Task: estimate the r2SCAN+rVV10 result for the point defect Ag$_{Ge}$ in cristobalite-like germanium diselenide (I-42d, no. 122) (remark: this charge state isn't settled).
Answer: distance between Ag and its nearest neighbor Se in the -3 charge state 2.61 Å and Ag dopant offset from the lattice site at q = -3 0.03 Å